Calculated properties

formula, symmetry, system, theory, remark, result, experiment
In8Se7S, P3m1, "neutral S-on-Se antisite (site 7 of 7), 48-atom cell, from the pure elements", rVV10, -, energy of formation -0.26 eV, -
alpha-osmium tetraphosphide, P2_1/c, "(010)-oriented surface, film thickness 14.0 Å", r²SCAN, -, theoretical minimum direct band gap 0.741 eV, "bulk OsP4 (h, triclinic, P-1): band gap 0.6 eV (powder, 450 to 500 K, thermal gap, twice the resistivity activation energy, resistivity vs temperature)"
ordered Ge0.25Si0.75, Pm, "Bi on the Ge site (next to 3 Ge and 1 Si), substituted fraction x = 1/8", r²SCAN, -, cell length a 6.763 Å; lattice parameter b 3.900 Å; cell length c 12.86 Å; mean distance between the dopant and its 4 nearest neighbours 2.655 Å; relative change in volume per atom 2.152 %, -
Ti6Cr2C3N5, P1, "neutral vacancy on the C sublattice (site 2 of 3), 32-atom supercell", vdW-DF2, -, N(E) within ~0.4 eV of EF 0.412 states/eV per atom; spin polarization near the Fermi level -7.31 %; total magnetic moment per cell 7.147 Bohr magnetons; max. atomic spin moment ms 2.052 Bohr magnetons, -
Ba2CuGa7, Cmm2, "Cd on the Ga site (site 2 of 5), substituted fraction x = 1/21", PBEsol, doubtful, N(E) within ~0.4 eV of EF 0.363 states/eV per atom, -
ordered Ga0.75Al0.25As, R3m, -, r²SCAN, -, theoretical maximum bandgap in the neighbourhood of the Fermi energy 1.133 eV; theoretical electronic gap between occupied and empty levels 1.133 eV, "Ga0.75Al0.25As (alloy, F-43m): band gap 1.81 eV (film, 300 K, direct, reflectivity)"
LuTlS2, R-3m, "(11-20)-oriented surface, film thickness 7.7 Å", PBEsol, -, ionization potential (IP) 4.82 eV, -
CaZnGe, P6_3/mmc, "(11-20)-oriented surface, film thickness 8.5 Å", PET-OMat-S (machine-learned potential), -, surface energy 0.98 J m-2, -
Cs2PtF4Cl2, I4/mmm, "K on the Cs site, substituted fraction x = 1/8", PBEsol, -, substitution energy 0.31 eV, -
NiVO4, C2/c, "(110)-oriented surface, film thickness 13.6 Å", r2SCAN+rVV10, -, max. atomic spin moment ms 1.536 Bohr magnetons, -
phosphonium bromide, P4/nmm, "nanosheet, 2 ML", HISS, -, electron effective mass 0.75 m₀, -
tetragonal strontium titanium oxide, I4/mcm, "neutral antisite Sr on the Ti sublattice, 40-atom supercell", PBEsol+U, -, total magnetic moment per cell 2 Bohr magnetons; max. atomic spin moment ms 0.407 Bohr magnetons, -
Mg2Cu3Zn, P6_3/mmc, "Li on the Zn site, substituted fraction x = 1/6", PBEsol, -, substitution energy 0.46 eV, -
Zr2PdAu, P4/mmm, "neutral vacancy on the Au sublattice, 32-atom supercell", r2SCAN+SOC, -, N(E) within ~0.4 eV of EF 0.991 states/eV per atom, -
Cs3IrF6, C2/m, "neutral native F interstitial, 30-atom supercell", PBEsol, "doubtful: differences from other cells or methods may come from unequal k-meshes, smearings or other settings", max. atomic spin moment ms 0.355 Bohr magnetons, -
Co8P8Te5Se3, P1, -, PBEsol, doubtful: the gap is so narrow that the bands may be inverted, direction-averaged hole mass mh (harmonic mean) 0.483 m₀, -
ordered Cs0.4Li0.6Br, C2/m, -, PET-OMat-S+D3(BJ) (machine-learned potential), -, heat of formation -1.89 eV/atom, -
In4Ga2TeSe5, P3m1, "Ge on the Ga site (next to 1 In and 3 Se), substituted fraction x = 1/6", PBEsol+D3, doubtful, total magnetic moment per cell 0.250 Bohr magnetons; max. atomic spin moment ms 0.031 Bohr magnetons, -
Nb4SnSe8, F-43m, "(001)-oriented surface, film thickness 15.8 Å", PET-OMAD-S (machine-learned potential), -, surface energy 0.32 J m-2, -
LaRh2GaGe, I4mm, "Zn substituting for Ga, 1 in 5", PBEsol, -, N(E) within ~0.4 eV of EF 0.505 states/eV per atom, -
InBP2, R3m, "(11-20)-oriented surface, film thickness 3.6 Å", HISS, doubtful: this k-mesh is coarse for a metal, ionization potential (IP) 5.89 eV, -
ZrAg2In, P4mm, "neutral antisite Zr on the Ag sublattice (12-fold site), relative to the pure elements, supercell of 32 atoms", PBEsol, -, energy of formation 0.03 eV, -
Ti4ZnAl11, P4mm, "Ga on the Al site (site 6 of 7), 2.27% Ga substitution", r²SCAN, -, cell length a 3.881 Å; cell length c 16.44 Å; mean distance between the dopant and its 12 nearest neighbours 2.766 Å; relative change in volume per atom -0.078 %, -
Hf3Pt2S3Se7, P3m1, "neutral Pt vacancy (next to 6 S), 45-atom cell", r2SCAN+D3(BJ), -, average outward displacement of the defect's nearest neighbors 0.168 Å; maximum atomic displacement in the host lattice 0.257 Å, -